Computed values

We ran DFT (LDA) on Sr₂TiRuO₆ (space group P4/mmm) (remark: doubtful) and found that its largest on-site spin moment is 0.001 μB. When NdLaCo10 (space group Pmmm) (-0.5% biaxial strain in the (100) plane) is calculated with DFT-PBE, the largest on-site spin moment is 2.671 μB, the strain energy Es is 14.09 meV atom⁻¹ and the average in-plane normal stress (+ tensile, − compressive) is -0.798 GPa. We ran DFT-PBE on Mn₃SeO₆ (space group R3) and found that its largest on-site spin moment is 4.708 μB. We ran DFT-PBEsol on Ti₃VO₈ (space group C2/m) (-1.5% biaxial strain in the (100) plane) and found that its largest on-site spin moment is 0.646 μB, its strain energy Es is 4.459 meV atom⁻¹ and its average in-plane normal stress (+ tensile, − compressive) is -4.610 GPa.